formula	space group	method	Coulomb pseudopotential μ* for a phonon energy of 25 meV
Y$_3$Zr$_2$Sn$_2$Sb	No. 63	a calculation of the electrons' pair interaction (RPA screening on LDA's bands, with Morel-Anderson retardation)	0.15